Calculations on orthorhombic intermetallic Ti4MnCr in #65 ((1+1) SL) with DFT (r2SCAN) yield a mean Mn–neighbor distance (8 nearest neighbors) of 2.569 Å.